Calculated properties

Task: estimate the DFT (PBEsol) result for Y2ZrAs3 (yttrium zirconium arsenide) in No. 139.
Answer: ΔHf -1.4 eV per atom